Computed values

Task: estimate the PBEsol on rescaled r2SCAN geometries result for the interstitial H-H pair in cubic Cu (No. 225) (108-site supercell, 2.58 Å apart, sharing 2 host neighbours, each H beside 6 Cu) (remark: not checked against measurements).
Answer: binding energy Eb (positive values indicate an attractive interaction) 0.001 eV